{"formula": "Al₄TaNb₃O₁₆ (aluminum tantalum niobium oxide)", "sg": "Immm", "case": "neutral niobium-on-aluminum antisite (NbAl) (site 2 of 2), 24-atom cell, from the pure elements", "xc": "PBE", "remark": "doubtful: it includes the strain energy of another functional's geometry", "E_f [eV]": 1.5}
{"formula": "Tl₂WCl₆ (thallium tungsten chloride)", "sg": "Fm-3m", "case": "(110) facet, 10.7 Å film", "xc": "PBEsol", "density of states N(E) averaged over approximately E_F ± 0.2 eV [states/eV per atom]": 1.242}
{"formula": "α-As2Te3", "sg": "C2/m", "case": "sheet, 2 layers", "xc": "r2SCAN+D3(BJ)", "conduction-band effective mass [m0]": 0.09}
{"formula": "CoAl intermetallic", "sg": "Pmmn", "case": "(100) facet, 6.7 Å film", "xc": "PBE", "density of states N(E) averaged over approximately E_F ± 0.2 eV [states/eV per atom]": 1.224, "spin polarization near the Fermi level [%]": -42.14, "largest atomic spin magnetic moment [μ_B]": 1.259}
{"formula": "ordered Ga₀.₇₅Al₀.₂₅Sb", "sg": "Pm", "case": "indium incorporated on the aluminum sublattice (InAl) (site 1 of 2), 1 in 4", "xc": "PBE", "energy of substitution [eV]": 0.2}
{"formula": "zinc-blende SiGe", "sg": "F-43m", "case": "(110) surface, 4.0 Å film, hydrogen-capped", "xc": "WC", "electron affinity [eV]": 2.8}
{"formula": "ullmannite-type PdSbS", "sg": "P2₁3", "case": "tin incorporated on the antimony sublattice (SnSb), 1 in 8", "xc": "r2SCAN", "lattice parameter a [Å]": 6.233, "mean distance between the dopant and its 4 nearest neighbours [Å]": 2.629, "relative change in volume per atom [%]": -0.403}
{"formula": "(11-20)-oriented wurtzite SiC surface", "case": "7.7 Å film, hydrogen-capped", "xc": "HSE06@PBE", "calculated smallest valence-to-conduction band gap at the same k-point [eV]": 4.042, "observed": "bulk SiC (3C, F-43m): smallest direct gap 6.0 eV (298 K)"}
{"formula": "Ti2GeSi3", "sg": "C2", "case": "(100) surface, 4.2 Å film", "xc": "PBEsol", "work function φ [eV]": 4.3}
{"formula": "HfNbCN", "sg": "R3m", "xc": "r2SCAN+SOC", "density of states N(E) averaged over approximately E_F ± 0.4 eV [states/eV per atom]": 0.309}
{"formula": "HfPtSi₂ (hafnium platinum silicide)", "sg": "Pmn2₁", "case": "(010) facet, 5.7 Å film", "xc": "PBEsol", "average nearest-neighbour interatomic distance [Å]": 2.480, "geometric slab thickness excluding atomic radii [Å]": 5.229, "minimum interatomic distance [Å]": 2.403}
{"formula": "As₂SbTe₃", "sg": "P3m1", "case": "phosphorus incorporated on the tellurium sublattice (PTe) (site 6 of 6), 1 in 18", "xc": "PBE", "lattice parameter a [Å]": 4.127, "lattice parameter c [Å]": 23.78, "mean distance between the dopant and its 6 nearest neighbours [Å]": 2.922, "relative change in volume per atom [%]": -0.213}